Relaxed structures from a DFT study of these cases:
- tricarbonyl(trimethylenemethane)ruthenium adsorbed on Si(100)-(2×1), with one OH and one H on each dimer, and every OH on the same side of the row
- the reaction O-H* + Ru(tmm)(CO)3 → O-Ru(CO)3(tmm·H)* (Ru(tmm)(CO)3 = tricarbonyl(trimethylenemethane)ruthenium) on Si(100)-(2×1), with one OH and one H on each dimer, and every OH on the same side of the row
- the reaction Si-H* + Ru(tmm)(CO)3 → Si-Ru(CO)3(tmm·H)* (Ru(tmm)(CO)3 = tricarbonyl(trimethylenemethane)ruthenium) on Si(100)-(2×1), with one OH and one H on each dimer, and every OH on the same side of the row
- the reaction Ru(tmm)(CO)3 → Ru(tmm)(CO)2* + CO (Ru(tmm)(CO)3 = tricarbonyl(trimethylenemethane)ruthenium) on Si(100)-(2×1), with one OH and one H on each dimer, and every OH on the same side of the row

They can include metastable forms and reference structures, such as a clean host or a free molecule. Learned potentials proposed many of the starting structures, and made any amorphous part.

A slab (C7H30O7RuSi56), relaxed in r2SCAN+rVV10 with the first 32 atoms held:
101
Lattice="10.8715 0 0 0 10.8715 0 0 0 32.5" pbc="T T F"
H 0.806 0.806 6.006
H 6.239 0.804 6
H 1.912 1.912 6.006
H 7.35 1.914 6
H 3.524 3.524 6.006
H 8.957 3.522 6
H 4.63 4.63 6.006
H 10.068 4.632 6
H 0.804 6.239 6
H 6.242 6.242 6.006
H 7.348 7.348 6.006
H 1.914 7.35 6
H 3.522 8.957 6
H 8.959 8.959 6.006
H 4.632 10.068 6
H 10.066 10.066 6.006
Si 0 0 6.928
Si 5.436 0 6.928
Si 2.718 2.718 6.928
Si 8.154 2.718 6.928
Si 0 5.436 6.928
Si 5.436 5.436 6.928
Si 2.718 8.154 6.928
Si 8.154 8.154 6.928
Si 4.077 1.359 8.287
Si 9.513 1.359 8.287
Si 1.359 4.077 8.287
Si 6.795 4.077 8.287
Si 4.077 6.795 8.287
Si 9.513 6.795 8.287
Si 1.359 9.513 8.287
Si 6.795 9.513 8.287
Si 8.133 0.025 9.643
Si 5.462 2.706 9.645
Si 10.848 2.737 9.644
Si 8.168 5.409 9.644
Si 2.698 5.461 9.644
Si 0.031 8.137 9.644
Si 5.409 8.176 9.643
Si 2.733 10.843 9.643
Si 1.347 1.346 10.923
Si 4.087 4.093 10.928
Si 6.777 6.783 10.921
Si 9.526 9.525 10.918
Si 6.801 1.368 11.078
Si 9.506 4.07 11.077
Si 1.371 6.803 11.082
Si 4.067 9.506 11.081
Si 2.746 2.688 12.205
Si 8.181 8.124 12.194
Si 10.861 0.007 12.279
Si 5.424 5.451 12.29
Si 0.008 5.43 12.45
Si 5.435 0.002 12.451
Si 8.158 2.715 12.497
Si 2.727 8.148 12.51
Si 1.445 3.982 13.644
Si 6.879 9.423 13.63
Si 4.018 1.419 13.72
Si 6.725 4.143 13.743
Si 9.449 6.845 13.701
Si 1.291 9.582 13.748
Si 9.573 1.3 13.795
Si 4.142 6.739 13.825
Si 2.218 0.517 14.937
Si 4.931 3.209 14.949
Si 3.179 4.881 14.948
Si 7.668 5.935 14.938
Si 10.344 8.647 14.916
Si 8.609 10.326 14.929
Si 0.528 2.254 14.957
Si 6.003 7.69 14.955
H 2.604 0.157 16.332
H 8.056 5.589 16.339
H 10.639 8.256 16.329
H 5.284 2.832 16.35
O 0.155 2.784 16.484
O 2.512 5.097 16.462
O 5.726 8.262 16.498
O 7.961 10.542 16.454
H 6.31 8.996 16.738
H 0.724 3.497 16.802
H 1.832 7.996 16.829
H 2.851 5.809 17.016
H 3.63 8.298 17.143
H 8.572 10.856 17.129
C 2.643 8.089 17.54
O 10.597 10.79 17.994
C 0.632 10.289 18.487
H 0.377 7.21 18.648
O 4.255 0.641 18.769
C 2.531 7.415 18.802
C 3.434 10.742 18.968
C 1.206 7.338 19.334
Ru 2.112 9.39 19.286
H 4.558 7.917 19.373
C 3.558 7.734 19.744
H 1.067 6.943 20.333
H 3.478 7.351 20.754
C 1.719 9.877 21.094
O 1.488 10.126 22.186

A slab (C7H30O7RuSi56), relaxed in r2SCAN+rVV10 with the first 32 atoms held:
101
Lattice="10.8715 0 0 0 10.8715 0 0 0 32.5" pbc="T T F"
H 0.806 0.806 6.006
H 6.239 0.804 6
H 1.912 1.912 6.006
H 7.35 1.914 6
H 3.524 3.524 6.006
H 8.957 3.522 6
H 4.63 4.63 6.006
H 10.068 4.632 6
H 0.804 6.239 6
H 6.242 6.242 6.006
H 7.348 7.348 6.006
H 1.914 7.35 6
H 3.522 8.957 6
H 8.959 8.959 6.006
H 4.632 10.068 6
H 10.066 10.066 6.006
Si 0 0 6.928
Si 5.436 0 6.928
Si 2.718 2.718 6.928
Si 8.154 2.718 6.928
Si 0 5.436 6.928
Si 5.436 5.436 6.928
Si 2.718 8.154 6.928
Si 8.154 8.154 6.928
Si 4.077 1.359 8.287
Si 9.513 1.359 8.287
Si 1.359 4.077 8.287
Si 6.795 4.077 8.287
Si 4.077 6.795 8.287
Si 9.513 6.795 8.287
Si 1.359 9.513 8.287
Si 6.795 9.513 8.287
Si 8.134 0.025 9.644
Si 5.467 2.702 9.643
Si 10.845 2.74 9.643
Si 8.169 5.407 9.643
Si 2.697 5.461 9.643
Si 0.027 8.142 9.645
Si 5.412 8.173 9.644
Si 2.732 10.844 9.644
Si 1.341 1.346 10.921
Si 4.09 4.089 10.918
Si 6.783 6.781 10.923
Si 9.523 9.529 10.928
Si 6.806 1.367 11.082
Si 9.503 4.07 11.081
Si 1.366 6.804 11.078
Si 4.07 9.506 11.077
Si 2.746 2.688 12.193
Si 8.183 8.123 12.204
Si 10.859 0.015 12.29
Si 5.425 5.443 12.28
Si 5.444 10.865 12.449
Si 8.162 2.712 12.51
Si 10.87 5.437 12.45
Si 2.722 8.15 12.497
Si 1.443 3.986 13.628
Si 6.881 9.416 13.642
Si 4.014 1.409 13.701
Si 6.726 4.147 13.748
Si 9.453 6.854 13.72
Si 1.289 9.578 13.744
Si 9.577 1.303 13.826
Si 4.137 6.735 13.795
Si 2.232 0.5 14.938
Si 4.908 3.21 14.915
Si 3.172 4.889 14.928
Si 7.654 5.953 14.938
Si 10.367 8.645 14.948
Si 8.613 10.315 14.947
Si 0.568 2.254 14.956
Si 5.964 7.691 14.957
H 2.621 0.153 16.339
H 5.205 2.82 16.328
H 8.042 5.594 16.333
H 10.719 8.267 16.35
O 0.294 2.829 16.497
O 2.52 5.104 16.451
O 5.591 8.226 16.482
O 7.944 10.528 16.46
H 0.878 3.563 16.735
H 7.282 2.557 16.813
H 6.163 8.937 16.798
H 8.283 0.367 17.017
H 3.129 5.418 17.129
H 9.074 2.857 17.16
C 8.081 2.645 17.539
O 5.157 5.353 17.974
C 6.055 4.841 18.474
H 5.798 1.753 18.601
C 7.948 1.96 18.793
O 9.677 6.049 18.814
C 8.849 5.283 18.999
C 6.615 1.877 19.302
Ru 7.52 3.931 19.286
H 9.966 2.459 19.403
C 8.959 2.272 19.755
H 6.46 1.473 20.295
H 8.862 1.88 20.76
C 7.099 4.406 21.09
O 6.85 4.646 22.18

A slab (C7H30O7RuSi56), relaxed in r2SCAN+rVV10 with the first 32 atoms held:
101
Lattice="10.8715 0 0 0 10.8715 0 0 0 32.5" pbc="T T F"
H 0.806 0.806 6.006
H 6.239 0.804 6
H 1.912 1.912 6.006
H 7.35 1.914 6
H 3.524 3.524 6.006
H 8.957 3.522 6
H 4.63 4.63 6.006
H 10.068 4.632 6
H 0.804 6.239 6
H 6.242 6.242 6.006
H 7.348 7.348 6.006
H 1.914 7.35 6
H 3.522 8.957 6
H 8.959 8.959 6.006
H 4.632 10.068 6
H 10.066 10.066 6.006
Si 0 0 6.928
Si 5.436 0 6.928
Si 2.718 2.718 6.928
Si 8.154 2.718 6.928
Si 0 5.436 6.928
Si 5.436 5.436 6.928
Si 2.718 8.154 6.928
Si 8.154 8.154 6.928
Si 4.077 1.359 8.287
Si 9.513 1.359 8.287
Si 1.359 4.077 8.287
Si 6.795 4.077 8.287
Si 4.077 6.795 8.287
Si 9.513 6.795 8.287
Si 1.359 9.513 8.287
Si 6.795 9.513 8.287
Si 8.132 0.025 9.644
Si 5.459 2.705 9.646
Si 10.847 2.739 9.644
Si 8.169 5.411 9.642
Si 2.698 5.459 9.646
Si 0.031 8.134 9.642
Si 5.41 8.176 9.644
Si 2.735 10.844 9.641
Si 1.351 1.348 10.919
Si 4.082 4.088 10.933
Si 6.781 6.784 10.922
Si 9.524 9.519 10.915
Si 6.798 1.368 11.078
Si 9.507 4.075 11.077
Si 1.368 6.8 11.083
Si 4.069 9.509 11.08
Si 2.736 2.688 12.219
Si 8.182 8.126 12.202
Si 5.43 5.444 12.282
Si -0.001 10.869 12.263
Si 5.433 0.004 12.458
Si 8.155 2.72 12.49
Si 0.006 5.431 12.46
Si 2.726 8.151 12.502
Si 6.878 9.424 13.64
Si 4.015 1.421 13.731
Si 1.435 3.981 13.667
Si 6.727 4.146 13.749
Si 9.45 6.852 13.714
Si 1.294 9.583 13.746
Si 9.579 1.295 13.757
Si 4.144 6.737 13.799
Si 3.179 4.898 14.941
Si 7.667 5.94 14.948
Si 5.988 7.685 14.949
Si 10.352 8.656 14.926
Si 8.619 10.343 14.916
Si 2.219 0.51 14.952
Si 0.512 2.233 14.958
Si 4.928 3.218 14.952
H 8.062 5.592 16.345
H 10.664 8.292 16.342
H 2.593 0.146 16.353
H 5.279 2.837 16.353
O 2.504 5.159 16.435
O 7.989 10.628 16.44
O 0.036 2.675 16.485
O 5.652 8.257 16.482
H 6.232 8.985 16.741
H 0.592 3.322 16.935
H 8.502 0.326 17.021
H 2.881 5.821 17.031
H 3.367 8.169 17.11
H 1.607 7.769 17.51
C 2.604 8.003 17.864
O 5.678 5.417 18.196
C 4.792 5.903 18.733
H 4.867 8.984 18.847
C 2.74 8.683 19.116
O 1.286 4.446 19.317
C 2.058 5.285 19.418
Ru 3.296 6.735 19.595
C 4.083 8.836 19.578
H 0.778 8.068 19.804
C 1.787 8.313 20.113
H 4.253 9.245 20.566
H 1.897 8.709 21.116
C 3.83 6.327 21.386
O 4.142 6.12 22.467

A slab (C7H30O7RuSi56), relaxed in r2SCAN+rVV10 with the first 32 atoms held:
101
Lattice="10.8715 0 0 0 10.8715 0 0 0 32.5" pbc="T T F"
H 0.806 0.806 6.006
H 6.239 0.804 6
H 1.912 1.912 6.006
H 7.35 1.914 6
H 3.524 3.524 6.006
H 8.957 3.522 6
H 4.63 4.63 6.006
H 10.068 4.632 6
H 0.804 6.239 6
H 6.242 6.242 6.006
H 7.348 7.348 6.006
H 1.914 7.35 6
H 3.522 8.957 6
H 8.959 8.959 6.006
H 4.632 10.068 6
H 10.066 10.066 6.006
Si 0 0 6.928
Si 5.436 0 6.928
Si 2.718 2.718 6.928
Si 8.154 2.718 6.928
Si 0 5.436 6.928
Si 5.436 5.436 6.928
Si 2.718 8.154 6.928
Si 8.154 8.154 6.928
Si 4.077 1.359 8.287
Si 9.513 1.359 8.287
Si 1.359 4.077 8.287
Si 6.795 4.077 8.287
Si 4.077 6.795 8.287
Si 9.513 6.795 8.287
Si 1.359 9.513 8.287
Si 6.795 9.513 8.287
Si 8.133 0.025 9.646
Si 5.465 2.699 9.643
Si 10.847 2.739 9.644
Si 8.172 5.408 9.643
Si 2.695 5.459 9.642
Si 0.022 8.14 9.645
Si 5.413 8.176 9.642
Si 2.734 10.848 9.644
Si 1.347 1.35 10.925
Si 4.083 4.082 10.917
Si 6.787 6.786 10.918
Si 9.518 9.525 10.93
Si 6.808 1.371 11.084
Si 9.504 4.067 11.082
Si 1.359 6.799 11.076
Si 4.076 9.513 11.075
Si 2.741 2.693 12.213
Si 8.171 8.129 12.217
Si 10.863 0.01 12.279
Si 5.432 5.436 12.257
Si 5.446 0.003 12.459
Si 8.163 2.714 12.514
Si 10.869 5.43 12.459
Si 2.723 8.151 12.477
Si 4.022 1.421 13.719
Si 1.436 3.986 13.662
Si 6.724 4.157 13.742
Si 9.447 6.85 13.722
Si 6.872 9.426 13.669
Si 1.302 9.578 13.728
Si 9.583 1.292 13.81
Si 4.138 6.73 13.75
Si 2.238 0.493 14.938
Si 4.92 3.228 14.933
Si 3.185 4.909 14.923
Si 7.639 5.965 14.944
Si 5.936 7.682 14.946
Si 10.387 8.635 14.929
Si 8.64 10.301 14.944
Si 0.557 2.23 14.965
O 8.156 2.831 16.241
H 2.615 0.133 16.339
H 5.243 2.865 16.349
H 10.736 8.27 16.337
H 8.006 5.633 16.354
O 0.259 2.743 16.527
O 2.568 5.2 16.452
O 5.461 8.131 16.473
O 8.008 10.491 16.475
H 0.83 3.476 16.792
H 5.975 8.837 16.883
H 3.112 5.732 17.041
H 8.548 0.034 17.161
C 8.01 2.545 17.339
H 10.408 0.939 18.399
O 5.762 10.694 18.74
C 6.535 0.653 18.888
H 10.402 3.272 19.077
C 9.699 0.717 19.19
Ru 7.856 2.012 19.162
H 9.516 10.541 19.402
C 6.624 3.38 19.678
C 9.722 3.026 19.882
O 5.904 4.212 19.992
C 9.583 1.657 20.266
H 9.539 3.797 20.619
C 8.542 1.383 21.206
H 8.315 0.353 21.448
H 8.332 2.112 21.979

A slab (C7H30O7RuSi56), relaxed in r2SCAN+rVV10 with the first 32 atoms held:
101
Lattice="10.8715 0 0 0 10.8715 0 0 0 32.5" pbc="T T F"
H 0.806 0.806 6.006
H 6.239 0.804 6
H 1.912 1.912 6.006
H 7.35 1.914 6
H 3.524 3.524 6.006
H 8.957 3.522 6
H 4.63 4.63 6.006
H 10.068 4.632 6
H 0.804 6.239 6
H 6.242 6.242 6.006
H 7.348 7.348 6.006
H 1.914 7.35 6
H 3.522 8.957 6
H 8.959 8.959 6.006
H 4.632 10.068 6
H 10.066 10.066 6.006
Si 0 0 6.928
Si 5.436 0 6.928
Si 2.718 2.718 6.928
Si 8.154 2.718 6.928
Si 0 5.436 6.928
Si 5.436 5.436 6.928
Si 2.718 8.154 6.928
Si 8.154 8.154 6.928
Si 4.077 1.359 8.287
Si 9.513 1.359 8.287
Si 1.359 4.077 8.287
Si 6.795 4.077 8.287
Si 4.077 6.795 8.287
Si 9.513 6.795 8.287
Si 1.359 9.513 8.287
Si 6.795 9.513 8.287
Si 8.129 0.021 9.644
Si 5.455 2.69 9.642
Si 10.851 2.742 9.644
Si 8.177 5.422 9.645
Si 2.694 5.457 9.643
Si 0.016 8.129 9.643
Si 5.414 8.179 9.645
Si 2.747 10.852 9.643
Si 1.369 1.365 10.919
Si 4.068 4.066 10.918
Si 6.8 6.807 10.929
Si 9.501 9.504 10.924
Si 6.788 1.351 11.081
Si 9.516 4.084 11.076
Si 1.356 6.794 11.076
Si 4.085 9.521 11.084
Si 5.451 5.411 12.214
Si 0.026 10.846 12.212
Si 2.721 2.713 12.263
Si 8.145 8.163 12.278
Si 8.154 2.716 12.455
Si 0.005 5.434 12.484
Si 2.722 8.154 12.462
Si 5.443 10.867 12.505
Si 9.596 1.273 13.655
Si 6.729 4.134 13.716
Si 4.15 6.703 13.668
Si 9.452 6.864 13.736
Si 1.3 9.575 13.724
Si 4.013 1.429 13.751
Si 1.426 4.009 13.754
Si 6.857 9.448 13.8
Si 2.21 0.501 14.945
Si 0.474 2.188 14.926
Si 4.937 3.235 14.948
Si 7.657 5.923 14.928
Si 5.907 7.595 14.94
Si 10.379 8.659 14.943
Si 8.694 10.4 14.95
Si 3.228 4.952 14.952
H 8.011 5.539 16.33
H 10.752 8.303 16.347
H 2.54 0.13 16.353
O 10.72 2.496 16.448
H 5.32 2.898 16.351
O 8.357 0.06 16.497
O 2.753 5.397 16.48
O 5.267 7.82 16.458
H 8.872 0.837 16.749
H 3.308 6.053 16.918
H 0.383 3.048 17.027
H 5.865 8.115 17.162
O 5.278 0.269 17.435
H 8.133 8.653 17.624
C 5.598 10.419 18.26
H 7.593 7.05 18.362
C 7.763 8.113 18.489
H 8.581 10.573 19.037
O 3.909 7.16 19.339
C 4.735 7.945 19.447
Ru 6.161 9.206 19.639
C 8.144 8.592 19.785
C 8.241 10.011 19.897
H 7.316 6.865 20.803
C 7.52 7.926 20.884
H 8.419 10.447 20.872
C 5.377 10.177 21.085
H 7.68 8.306 21.885
O 4.943 10.755 21.972

A slab (C7H30O7RuSi56), relaxed in r2SCAN+rVV10 with the first 32 atoms held:
101
Lattice="10.8715 0 0 0 10.8715 0 0 0 32.5" pbc="T T F"
H 0.806 0.806 6.006
H 6.239 0.804 6
H 1.912 1.912 6.006
H 7.35 1.914 6
H 3.524 3.524 6.006
H 8.957 3.522 6
H 4.63 4.63 6.006
H 10.068 4.632 6
H 0.804 6.239 6
H 6.242 6.242 6.006
H 7.348 7.348 6.006
H 1.914 7.35 6
H 3.522 8.957 6
H 8.959 8.959 6.006
H 4.632 10.068 6
H 10.066 10.066 6.006
Si 0 0 6.928
Si 5.436 0 6.928
Si 2.718 2.718 6.928
Si 8.154 2.718 6.928
Si 0 5.436 6.928
Si 5.436 5.436 6.928
Si 2.718 8.154 6.928
Si 8.154 8.154 6.928
Si 4.077 1.359 8.287
Si 9.513 1.359 8.287
Si 1.359 4.077 8.287
Si 6.795 4.077 8.287
Si 4.077 6.795 8.287
Si 9.513 6.795 8.287
Si 1.359 9.513 8.287
Si 6.795 9.513 8.287
Si 8.13 0.02 9.644
Si 5.45 2.691 9.644
Si 10.852 2.743 9.644
Si 8.184 5.42 9.643
Si 2.691 5.458 9.643
Si 0.015 8.125 9.643
Si 5.415 8.179 9.643
Si 2.745 10.859 9.645
Si 1.37 1.375 10.927
Si 4.059 4.065 10.922
Si 6.808 6.807 10.918
Si 9.501 9.499 10.923
Si 6.788 1.352 11.077
Si 9.524 4.085 11.081
Si 1.35 6.787 11.081
Si 4.084 9.521 11.078
Si 5.463 5.407 12.195
Si 0.029 10.841 12.203
Si 2.705 2.733 12.29
Si 8.143 8.161 12.279
Si 8.162 2.712 12.449
Si 0.009 5.43 12.51
Si 2.717 8.155 12.451
Si 5.44 10.868 12.497
Si 9.599 1.263 13.641
Si 4.161 6.705 13.632
Si 4.007 1.425 13.743
Si 6.732 4.127 13.702
Si 9.444 6.864 13.747
Si 1.3 9.572 13.719
Si 1.423 4.021 13.826
Si 6.856 9.453 13.795
Si 2.214 0.49 14.948
Si 0.46 2.161 14.948
Si 4.95 3.217 14.939
Si 7.627 5.928 14.916
Si 5.893 7.608 14.93
Si 10.371 8.67 14.935
Si 3.285 4.972 14.956
Si 8.683 10.409 14.956
H 2.566 0.113 16.349
H 5.339 2.87 16.339
H 7.922 5.539 16.329
H 10.758 8.31 16.33
O 8.313 0.071 16.482
O 10.663 2.368 16.462
O 3.006 5.543 16.499
O 5.249 7.824 16.456
H 3.587 6.278 16.74
H 8.883 0.785 16.795
H 9.973 5.247 16.842
H 0.123 3.083 17.017
H 0.908 5.534 17.128
H 5.86 8.141 17.13
C 10.796 5.34 17.54
O 7.915 8.072 17.99
C 8.824 7.574 18.482
H 8.536 4.504 18.695
O 1.609 8.748 18.699
C 10.694 4.686 18.813
C 0.775 7.998 18.919
H 1.865 5.171 19.346
Ru 10.307 6.672 19.274
C 9.377 4.633 19.367
C 0.868 5.006 19.735
H 9.248 4.254 20.373
H 0.799 4.64 20.752
C 9.95 7.193 21.08
O 9.744 7.464 22.172

A slab (H24O4Si56), relaxed in r2SCAN+rVV10 with the first 32 atoms held:
84
Lattice="10.8715 0 0 0 10.8715 0 0 0 32.5" pbc="T T F"
H 0.806 0.806 6.006
H 6.239 0.804 6
H 1.912 1.912 6.006
H 7.35 1.914 6
H 3.524 3.524 6.006
H 8.957 3.522 6
H 4.63 4.63 6.006
H 10.068 4.632 6
H 0.804 6.239 6
H 6.242 6.242 6.006
H 7.348 7.348 6.006
H 1.914 7.35 6
H 3.522 8.957 6
H 8.959 8.959 6.006
H 4.632 10.068 6
H 10.066 10.066 6.006
Si 0 0 6.928
Si 5.436 0 6.928
Si 2.718 2.718 6.928
Si 8.154 2.718 6.928
Si 0 5.436 6.928
Si 5.436 5.436 6.928
Si 2.718 8.154 6.928
Si 8.154 8.154 6.928
Si 4.077 1.359 8.287
Si 9.513 1.359 8.287
Si 1.359 4.077 8.287
Si 6.795 4.077 8.287
Si 4.077 6.795 8.287
Si 9.513 6.795 8.287
Si 1.359 9.513 8.287
Si 6.795 9.513 8.287
Si 8.131 0.023 9.644
Si 5.457 2.696 9.643
Si 10.849 2.741 9.644
Si 8.176 5.415 9.643
Si 2.695 5.459 9.644
Si 0.021 8.132 9.643
Si 5.413 8.177 9.644
Si 2.739 10.851 9.644
Si 1.358 1.359 10.923
Si 4.075 4.075 10.921
Si 6.794 6.795 10.921
Si 9.51 9.512 10.923
Si 6.795 1.36 11.08
Si 9.514 4.078 11.08
Si 1.359 6.796 11.079
Si 4.078 9.515 11.079
Si 2.725 2.708 12.244
Si 5.448 5.422 12.237
Si 8.161 8.144 12.243
Si 0.01 10.859 12.242
Si 8.158 2.716 12.477
Si 0.005 5.434 12.479
Si 2.722 8.152 12.474
Si 5.44 10.87 12.478
Si 9.585 1.279 13.718
Si 4.014 1.426 13.732
Si 1.431 4 13.725
Si 6.733 4.142 13.731
Si 4.15 6.713 13.709
Si 9.45 6.861 13.731
Si 6.865 9.434 13.724
Si 1.298 9.577 13.732
Si 2.219 0.504 14.943
Si 0.495 2.207 14.945
Si 4.937 3.222 14.943
Si 3.218 4.933 14.944
Si 7.654 5.94 14.942
Si 5.927 7.641 14.94
Si 10.373 8.656 14.942
Si 8.65 10.363 14.946
H 2.582 0.14 16.346
H 5.304 2.856 16.345
H 8.017 5.576 16.345
H 10.736 8.285 16.344
O 10.827 2.587 16.475
O 2.705 5.339 16.476
O 5.377 8.014 16.469
O 8.125 10.752 16.478
H 3.224 6.014 16.925
H 8.661 0.524 16.953
H 0.498 3.208 16.972
H 5.918 8.627 16.975

A slab (C7H30O7RuSi56), relaxed in r2SCAN+rVV10 with the first 32 atoms held:
101
Lattice="10.8715 0 0 0 10.8715 0 0 0 32.5" pbc="T T F"
H 0.806 0.806 6.006
H 6.239 0.804 6
H 1.912 1.912 6.006
H 7.35 1.914 6
H 3.524 3.524 6.006
H 8.957 3.522 6
H 4.63 4.63 6.006
H 10.068 4.632 6
H 0.804 6.239 6
H 6.242 6.242 6.006
H 7.348 7.348 6.006
H 1.914 7.35 6
H 3.522 8.957 6
H 8.959 8.959 6.006
H 4.632 10.068 6
H 10.066 10.066 6.006
Si 0 0 6.928
Si 5.436 0 6.928
Si 2.718 2.718 6.928
Si 8.154 2.718 6.928
Si 0 5.436 6.928
Si 5.436 5.436 6.928
Si 2.718 8.154 6.928
Si 8.154 8.154 6.928
Si 4.077 1.359 8.287
Si 9.513 1.359 8.287
Si 1.359 4.077 8.287
Si 6.795 4.077 8.287
Si 4.077 6.795 8.287
Si 9.513 6.795 8.287
Si 1.359 9.513 8.287
Si 6.795 9.513 8.287
Si 8.133 0.026 9.641
Si 5.459 2.706 9.643
Si 10.848 2.739 9.642
Si 8.171 5.411 9.644
Si 2.699 5.461 9.647
Si 0.033 8.134 9.644
Si 5.408 8.172 9.643
Si 2.732 10.845 9.646
Si 1.35 1.355 10.924
Si 4.087 4.092 10.931
Si 6.774 6.779 10.922
Si 9.526 9.524 10.913
Si 6.798 1.368 11.071
Si 9.52 4.081 11.076
Si 1.373 6.802 11.088
Si 4.057 9.492 11.08
Si 2.733 2.707 12.218
Si 8.175 8.129 12.188
Si 0 0 12.268
Si 5.425 5.443 12.294
Si 5.424 10.864 12.432
Si 8.164 2.723 12.474
Si 0.023 5.431 12.47
Si 2.729 8.131 12.529
Si 6.862 9.424 13.621
Si 4.006 1.404 13.695
Si 1.475 4.011 13.7
Si 6.743 4.136 13.738
Si 9.447 6.858 13.695
Si 9.578 1.31 13.754
Si 4.137 6.699 13.842
Si 1.285 9.577 13.758
Si 2.213 0.516 14.941
Si 0.52 2.256 14.939
Si 4.963 3.159 14.917
Si 7.672 5.943 14.93
Si 5.987 7.684 14.939
Si 10.302 8.682 14.91
Si 8.586 10.367 14.887
Si 3.229 4.848 15.078
H 2.611 0.16 16.338
H 5.345 2.673 16.279
H 8.088 5.612 16.325
H 10.524 8.343 16.345
O 7.955 10.642 16.416
O 0.103 2.776 16.469
O 5.678 8.253 16.482
O 2.712 5.051 16.592
H 1.523 7.127 16.624
H 3.134 7.893 16.628
H 0.612 3.55 16.744
H 6.238 9.003 16.723
H 8.465 0.347 16.993
C 2.229 7.708 17.208
H 1.775 8.679 17.433
O 6.392 4.446 18.148
C 5.261 4.58 18.184
H 4.575 7.699 18.412
C 2.758 3.137 18.525
C 2.539 7.062 18.516
O 2.429 2.048 18.568
Ru 3.404 4.944 18.563
H 0.675 5.998 18.626
C 3.843 7.176 19.016
C 1.612 6.179 19.139
H 4.04 7.132 20.08
H 1.561 6.127 20.221
C 3.776 4.754 20.378
O 3.991 4.613 21.494

A slab (C7H30O7RuSi56), relaxed in r2SCAN+rVV10 with the first 32 atoms held:
101
Lattice="10.8715 0 0 0 10.8715 0 0 0 32.5" pbc="T T F"
H 0.806 0.806 6.005
H 6.239 0.804 6
H 1.912 1.912 6.005
H 7.35 1.914 6
H 3.524 3.524 6.005
H 8.957 3.522 6
H 4.63 4.63 6.005
H 10.068 4.632 6
H 0.804 6.239 6
H 6.242 6.242 6.005
H 7.348 7.348 6.005
H 1.914 7.35 6
H 3.522 8.957 6
H 8.959 8.959 6.005
H 4.632 10.068 6
H 10.066 10.066 6.005
Si 0 0 6.928
Si 5.436 0 6.928
Si 2.718 2.718 6.928
Si 8.154 2.718 6.928
Si 0 5.436 6.928
Si 5.436 5.436 6.928
Si 2.718 8.154 6.928
Si 8.154 8.154 6.928
Si 4.077 1.359 8.287
Si 9.513 1.359 8.287
Si 1.359 4.077 8.287
Si 6.795 4.077 8.287
Si 4.077 6.795 8.287
Si 9.513 6.795 8.287
Si 1.359 9.513 8.287
Si 6.795 9.513 8.287
Si 5.47 2.707 9.64
Si 10.837 2.751 9.645
Si 8.164 5.411 9.644
Si 0.027 8.134 9.64
Si 5.417 8.172 9.643
Si 2.737 10.841 9.629
Si 8.138 0.02 9.654
Si 2.691 5.458 9.651
Si 1.349 1.348 10.89
Si 4.104 4.097 10.922
Si 6.783 6.783 10.932
Si 9.52 9.497 10.934
Si 6.823 1.395 11.081
Si 9.489 4.082 11.093
Si 1.333 6.786 11.088
Si 4.068 9.506 11.064
Si 10.869 0.012 12.241
Si 2.757 2.679 12.167
Si 8.197 8.081 12.243
Si 5.423 5.464 12.3
Si 5.455 0.011 12.41
Si 8.155 2.753 12.547
Si 10.819 5.445 12.504
Si 2.709 8.137 12.463
Si 1.44 3.968 13.587
Si 6.893 9.447 13.592
Si 4.036 1.408 13.676
Si 1.281 9.56 13.684
Si 9.633 1.313 13.778
Si 6.714 4.22 13.817
Si 4.112 6.76 13.793
Si 9.372 6.812 13.872
Si 2.287 0.427 14.879
Si 0.676 2.187 14.919
Si 4.882 3.225 14.912
Si 3.133 4.894 14.894
Si 5.925 7.781 14.922
Si 10.371 8.665 14.935
Si 8.623 10.359 14.893
Si 7.533 5.985 15.236
H 9.142 3.603 15.571
H 7.587 2.815 15.975
H 2.66 0.079 16.283
H 5.176 2.847 16.332
C 8.592 3.044 16.327
H 10.81 8.364 16.331
O 2.388 5.079 16.387
O 5.507 8.483 16.382
O 7.922 10.715 16.375
H 9.102 2.094 16.486
O 0.565 2.684 16.505
H 5.996 9.298 16.554
H 1.142 3.441 16.694
H 2.919 5.495 17.074
H 8.447 10.503 17.151
H 10.335 4.919 17.296
C 8.572 3.736 17.639
C 5.719 6.018 17.81
C 8.25 7.512 17.79
Ru 7.601 5.748 17.893
O 4.579 6.113 17.902
C 9.569 4.674 18.021
O 8.665 8.569 17.957
H 6.65 2.916 18.101
C 7.465 3.522 18.479
H 9.88 4.734 19.056
H 7.573 3.537 19.556
C 7.632 5.945 19.802
O 7.627 6.142 20.927
